Simulation summary

Pt2HfSe5Te (space group #156), using the VPt2Se5Te cell parameters | r2SCAN-L | theoretical band gap: 0.00 eV